DFT results

LuPt<sub>5</sub>P (P4/mmm) by DFT (PBEsol) -> volume 15.8 Å³ per atom
Au<sub>4</sub>Sn<sub>3</sub>Sb (Pmm2) by hybrid DFT (HSE06) -> volume 22.2 Å³ per atom